DFT results

[PBEsol ΔSCF on r2SCAN+rVV10 geometries] clean monoclinic HfO₂(1̄11) surface, surface Hf atom (bonded to H and 6 O; 0.8 Å below the adsorbate-free surface's top heavy atom) beside reacted SiH4 (split into SiH3 (on O) and H (on Hf)), surface concentration Γ = 0.76 nm⁻² (remark: its lab check passed, but had no case like this; other products may be lower; less sure for a transition metal in a compound): Hf 4f7/2 binding energy shift relative to the substrate peak = -0.41 eV